Computed values

At the DD-PBE0 on HSE06 geometries level, a nearest-neighbor C<sub>O</sub>–C<sub>O</sub> pair in corundum (aluminium oxide) (charge +1, spin 1/2, about C1 symmetry, nucleus: Al with 5 O at 1.86 to 1.98 Å and 1 C at 2.04 Å, 2.04 Å from the atom with the most spin) (remark: the sign means little, as η is near 1) shows an e²qQ/h of ²⁷Al of 3.66 MHz.
According to DFT (r2SCAN), Ni migration by the vacancy mechanism in IrAl in Pm-3m (on Al's site, paired with a vacancy of Al) has a Bader charge of Ni in the lowest-energy configuration of 0.32 e, a local magnetic moment on Ni in the most stable configuration of 0.92 μB, a relaxation volume in the lowest-energy state of -9.0 Å^3, a shortest Ni–Ir interatomic distance in the most stable configuration of 2.59 angstrom and a shortest Ni–Al interatomic distance in the most stable configuration of 2.93 angstrom.
According to DFT (r2SCAN), an H on metal at an O vacancy holding one H (charge -1; with two electrons trapped on metals) in amorphous Ga-Zn-O with Ga:Zn = 2:1 (remark: such values missed their lab check, which had only other elements; a learned potential made the glass; some sites may ionize in a larger cell; some sites include a lasting rearrangement of the glass) has a mean abs(C_Q) of ²H over 11 sites coordinated by 1 Ga and 1 Zn of 0.074 MHz.
At the r2SCAN on HSE06 geometries level, a nearest-neighbor F<sub>O</sub>–Ca<sub>Zr</sub> pair in m-zirconium oxide (charge 0, spin 1/2, on the O site with 3 Zr at a mean 2.09 Å, about C1 symmetry, nucleus: Zr with 7 O at 2.05 to 2.30 Å, 4.03 Å from the atom with the most spin) (remark: this charge is never the stable one; the isotropic part is numerically unsure by about 3 MHz; the isotropic part lacks core polarization; in a test radical the isotropic part was over 25% off the all-electron value) shows a ⁹¹Zr Fermi contact term A<sub>iso</sub> of -7.70 MHz.
According to PBEsol on rescaled r2SCAN geometries, a free-standing 0.43 nm diameter [110] nanowire of cubic trimolybdenum silicide in Pm-3n (7 atoms per unit cell, composition Mo<sub>5</sub>Si<sub>2</sub>) (remark: functionals differ widely on its moments) has a theoretical E<sub>g</sub> of 0.56 eV. In experiments on undoped Mo3Si (Pm-3n), the band gap is 0 eV (a metal, no gap).
At the HSE06 on r2SCAN geometries level, cleavage on the (100) plane of cubic BZO in Pm-3m (cubic perovskite phase, separation between atomic layers spaced 2.10 Å, Zr/O outer layer on one fracture face and Ba/O outer layer on the other) (remark: not checked against measurements; may depend on the slab's thickness) shows a Griffith work of fracture after relaxation in a 1×1 in-plane cell (both fracture surfaces together) of 2.16 J/m2.
According to r2SCAN on HSE06 geometries, Mg on Hf's site next to interstitial Cu in monoclinic HfO2 in P21/c (charge +2, spin 1/2, about C1 symmetry, nucleus: O with 3 Hf at 2.05 to 2.14 Å, 2.64 Å from the atom with the most spin) has an eQV_zz/h at the ¹⁷O nucleus of -1.82 MHz and a Voronoi spin population of the atom of 0.111 electrons.
According to HSE06 + transition-state theory with a kT/h prefactor, a near-interface O vacancy at SiO<sub>2</sub> on fully relaxed Si<sub>0.25</sub>Ge<sub>0.75</sub>(001) (0.1 Å into the Si0.25Ge0.75 from interface 1, total charge +1, reaction: Si-H-Si → Si-Si + H on a nearby anion) (remark: one path at one site in one model; the products have a lower arrangement; not checked against measurements) has a log10 k_−1 (k_−1 in s⁻¹, reverse step, ZPE-corrected) at 125 °C of -0.8 and a log10 k_−1 (k_−1 in s⁻¹, reverse step, ZPE-corrected) at 400 °C of 5.1.
At the DFT-PBEsol level, C diffusion along the Σ9 (111)/(-1-15)[1-10] asymmetric tilt grain boundary in fcc Cu (remark: the same calculation in r2SCAN missed its lab check; metastable, as the host can rebuild around the defect) shows a carbon interstitial migration energy in the [1-10] direction of 0.44 eV and a carbon interstitial migration energy in the [11-2] direction of 1.77 eV.
According to ωB97X-D3(BJ), the transition state of the gas-phase ligand exchange Ru(Me-amd)2(CO)2 + BCl3 → Ru(Me-amd)Cl(CO)2 + BCl2N(C(CH3)(NCH3))(CH3) (singlet path, step 1 of 2; Me-amd: N,N'-dimethylacetamidinate) has a r_Ru–N (bond cleaved in the reaction) of 2.13 angstrom, a Mayer bond order for the ruthenium–nitrogen bond that undergoes cleavage in the reaction of 0.46, a r_B–Cl (bond cleaved in the reaction) of 1.90 angstrom, a Mayer bond order for the boron–chlorine bond that undergoes cleavage in the reaction of 0.96, a separation of the ruthenium and chlorine atoms between which the reaction forms a bond of 2.99 angstrom and a Mayer bond order of the Ru–Cl bond formed in the reaction of 0.25.
According to PBE0-D3(BJ)//ωB97X-D3(BJ), the reactant complex of the gas-phase reaction Si(CH3)3(OCH3) + SiCl(OSiH3)3 → SiCl(CH3)3 + Si(OCH3)(OSiH3)3 (singlet; second reactant: a molecular model of a chloride; surface modeled: silica) (remark: not checked against measurements) has a H(298 K) − ΣH(free reactants, 298 K) of -29.5 kJ mol⁻¹.
At the RPBE on r2SCAN geometries level, Sn<sub>O</sub> in tetragonal iridium dioxide in P4<sub>2</sub>/mnm (rich limits from the elemental reference phases or the onset of spontaneous vacancy formation, neglecting secondary compound phases) (remark: not checked against measurements) shows a solution energy of Sn under Ir-rich conditions, relative to bulk Sn of 4.82 eV and a solution energy of Sn under O-rich conditions, relative to bulk Sn of 5.73 eV.
At the PBE0-D3(BJ)/SMD//B3LYP-D4 level, the aqueous oxidation of the Ge-Si bond of GeH2-Si on an edge of a ten-atom cage cut from silicon and capped with H, as on a (100) face, with Si elsewhere (a cluster model of SiGe) by H2O2 (3 extra explicit H2O, [etchant] = 1 M, multistep oxidation pathway) (remark: this method missed its lab check) shows a G<sub>rel</sub> of the reactant complex (RC) at 25 °C, with the infinitely separated reactants set to zero of 25.4 kJ mol⁻¹, a ΔG (separated reactants → intermediate, bond uncleaved, T = 25 °C) of 95.0 kJ mol⁻¹, a Gibbs energy of the second transition state relative to the separated reactants (Ge-O forms, Ge-Si breaks, O-O breaks and H transfer, 25 °C) of 119.3 kJ/mol and a free energy of the product complex with respect to the isolated reactants at 25 °C of -355.4 kJ mol⁻¹.
According to rev-vdW-DF2, atomic H adsorbed on Ru/Si-terminated CsCl-type RuSi(110) precovered with 3.1 PF3 per nm² (in-plane cell area 0.97 nm²) has a closest H(ads)–Ru(surf) contact of 1.64 angstrom.
At the DFT (r2SCAN) level, a free-standing 3.02 nm thick (0001) film of hexagonal molybdenum monophosphide in P-6m2 (19 atomic planes, Mo termination on each side, ordered H adsorption on the top surface at 5.5 atoms nm⁻², [1-100] transport at 300 K) (remark: not checked against measurements) shows a width-normalised ballistic conductance for a chemical potential shift of -0.2 eV of 21.9 G₀/nm, a width-normalised ballistic conductance for a chemical potential shift of -0.1 eV of 21.8 G₀/nm, a width-normalised ballistic conductance for a chemical potential shift of +0.1 eV of 21.0 G₀/nm and a width-normalised ballistic conductance for a chemical potential shift of +0.2 eV of 20.7 G₀/nm.
At the DD-r2SCAN level, N on O's site next to Zr on Ga's site in beta-Ga2O3 in C2/m (in its lowest form at each charge) (remark: the pair may not be bound; not checked against measurements) shows a trace of the relaxation volume tensor for q = +1, E<sub>F</sub> at the VBM of 10.6 Å^3 and a relaxation volume for q = +1, E<sub>F</sub> at the CBM of 17.8 Å^3.
At the LAK on r2SCAN geometries level, a hydroxyl's H at interstitial H (charge -1; with two electrons trapped on metals) in amorphous mixed oxide of indium, gallium and zinc in the atomic proportions 4:2:3 (remark: such values missed their lab check, which had only other elements; a learned potential made the glass; most sites may ionize in a larger cell; some sites include a lasting rearrangement of the glass; most sites are probably less stable than at charge +1) shows a ²H C_Q magnitude (mean of 24 sites) of 0.229 MHz, a minimum magnitude of the ²H quadrupolar coupling constant C_Q over 24 sites of 0.111 MHz, an upper end of the range of ²H C_Q magnitudes at 24 sites of 0.291 MHz and a spread (1 s.d.) in the absolute value of the nuclear quadrupole coupling constant C_Q of ²H among 24 sites of 0.051 MHz.
According to DFT (r2SCAN), a nearest-neighbor S<sub>C</sub>–C<sub>Si</sub> pair in 4H-carborundum in P6<sub>3</sub>mc (4H polytype, charge 0, on the C site with 4 Si at 1.88 to 1.90 Å and the Si site with 4 C at 1.88 to 1.89 Å, atom: C with 3 C at 1.62 Å, part of the defect) has a ground-state partial charge on carbon from Bader analysis of -0.33 e.
According to r2SCAN-D4/SMD//B3LYP-D4, NH<sub>4</sub>⁺-assisted Si–O cleavage by aqueous HF<sub>2</sub>⁻ in the Si(OSiH<sub>3</sub>)(OH)<sub>2</sub>-OH model of SiO<sub>2</sub> (3 additional explicit water molecules, 1 M preassociated etchant, associative pathway) (remark: this method missed its lab check) has a free energy of the product complex with respect to the isolated reactants at 25 °C of -0.6 kJ mol⁻¹.
According to collision-limit rate theory on PW6B95-D3(BJ)//ωB97X-D3(BJ), the gas-phase formation of ScBrCl<sub>2</sub> and HBr from ScBr<sub>2</sub>Cl and HCl by protonolysis (remark: the same calculation in ωB97M-V missed its lab check on rates; no saddle was found, and the real rate may be far lower) has a base-10 logarithm of an upper limit to the limiting high-pressure rate constant k<sub>∞</sub> in cm³ molecule⁻¹ s⁻¹ at 100 °C of -9.8, a base-10 logarithm of an upper limit to the limiting high-pressure rate constant k<sub>∞</sub> in cm³ molecule⁻¹ s⁻¹ at 200 °C of -9.7, a base-10 logarithm of an upper limit to the limiting high-pressure rate constant k<sub>∞</sub> in cm³ molecule⁻¹ s⁻¹ at 300 °C of -9.7 and a base-10 logarithm of an upper limit to the limiting high-pressure rate constant k<sub>∞</sub> in cm³ molecule⁻¹ s⁻¹ at 400 °C of -9.6.
At the binary-encounter-Bethe (BEB) theory on Hartree-Fock orbitals with an ωB97M-V threshold level, gaseous InMe2Ph (name: dimethyl(phenyl)indium) (remark: this method missed its lab check) shows a peak value of the total electron ionisation cross-section Q<sub>ion</sub> of 22.7 Å².
At the RPBE//rev-vdW-DF2 level, the surface reaction CH<sub>3</sub>OH_ads → CH<sub>3</sub>_ads + OH_ads on Ni<sub>2</sub>Al<sub>3</sub>(10-11), Al termination (remark: not checked against measurements) shows a Δ<sub>r</sub>E for separately adsorbed species of -2.25 eV.
At the r2SCAN+rVV10 level, polar orthorhombic (Pca21) Hf0.5Zr0.5O2 with Pr on 12.5% of the cation sites and compensating vacancies on 3.12% of the O sites (stress-free, one quasi-random Hf14Zr14Pr4O62 cell) shows an effective coordination number of oxygen of 3.3 and a mean bond distance of O to its bonded neighbours of 2.147 angstrom.
According to DFT (r2SCAN), an In atom (neighbours O at 2.05, 2.16, 2.22 and 2.44 Å; nearest metal In at 3.11 Å; 1.83 Å from the defect) with the most spin in its sphere at an O vacancy with one H 2.4 Å away (charge 0; as H on metal; the missing O was bonded to 1 In and 2 Ga; the metals nearest to the vacant site are In at 1.8 Å, In at 2.4 Å, Ga at 2.6 Å, Zn at 3.0 Å and Ga at 3.5 Å) in amorphous mixed oxide of indium, gallium and zinc in the atomic proportions 2:1:1 (remark: not checked against measurements; a learned potential made the glass; this method's Ga and In couplings were 30 to 70% too small in two measured radicals; the isotropic part lacks core polarization; this form is never the stable one in HSE06) has an isotropic hyperfine constant A<sub>iso</sub> of ¹¹⁵In of 5601 MHz, a smallest-magnitude principal value of the ¹¹⁵In hyperfine tensor of 5494 MHz, an intermediate-magnitude principal value of the ¹¹⁵In hyperfine tensor of 5504 MHz and an A<sub>max</sub>(¹¹⁵In) (hyperfine principal value of largest magnitude) of 5803 MHz.